Simulation summary

Calculations on C27H20OSe2 (P-1, no. 2) with LDA (remark: doubtful: it includes the strain energy of another functional's geometry) yield a formation energy per atom of 0.01 eV per atom.
With HSE06, we obtain for rhombohedral Lu6MoO12 (R-3, no. 148) ([0001] axis strained by -3%, remaining dimensions unchanged) a calculated E_g of 3.29 eV.
With HSE06+D3(BJ), we obtain for IrSeBr (Pmmn, no. 59) (with the lattice vectors of IrSBr) a calculated E_g of 0.88 eV.
Calculations on Hg2SO4 (P2/c, no. 13) with HSE06@PBE yield a calculated E_g of 3.04 eV.
Calculations on Au6PbBi (Pmm2, no. 25) with LDA (VWN) yield a N(E) within ~0.2 eV of E_F of 0.314 states/eV per atom.
With HSE06, we obtain for MgZnSe2 (R3m, no. 160) ((10-10) biaxial strain, ε = +0.8%) a calculated direct band gap of 2.604 eV, a harmonic mean of the directional hole effective masses of 0.440 m_0, a strain energy of 0.914 meV/atom and an average in-plane stress (tensile positive) of 0.735 GPa.
With HSE12+SOC, we obtain for BaAgCuSe2 (Cmme, no. 67) (remark: without LO-TO splitting) a highest-frequency Γ mode without LO–TO splitting of 289 1/cm.
With BEEF-vdW, we obtain for ScV2O6 (C2/m) a magnetization M of 0.11 Bohr magnetons per atom.
Calculations on CoNiAgCu (Pmm2, no. 25) with PBEsol yield a formation energy per atom of 0.28 eV per atom.
With PBEsol, we obtain for MnNi7 (P-6m2, no. 187) a N(E) within ~0.2 eV of E_F of 1.446 states/eV per atom, an electron spin polarization in an energy window around E_F of -63.17 % and a highest spin magnetic moment among all atomic sites of 3.080 Bohr magnetons.
With PBEsol, we obtain for ReGe (P2_13, no. 198) a formation energy per atom of 0.08 eV per atom.
With HSE06, we obtain for SnAsS3 (C2/m, no. 12) a calculated E_g of 1.77 eV.
With r2SCAN+D3(BJ), we obtain for COS (R3m, no. 160) ((10-10) biaxial strain, ε = -1%) (remark: doubtful) a harmonic mean of the directional hole effective masses of 3.559 m_0.
With TM, we obtain for BaSrAu2S2H2 (P4mm, no. 99) a conduction-band effective mass of 0.26 m_0.
Calculations on RbInBiH (P3m1, no. 156) with r2SCAN yield a theoretical density of 5.457 g/cm^3, a ⟨d_NN⟩ of 2.364 Å, a lattice parameter a of 4.749 Å and a c lattice constant of 6.392 Å.
With r2SCAN+D3(BJ)-ATM, we obtain for C11H7N (P21) (at 6 GPa) a calculated E_g of 2.32 eV.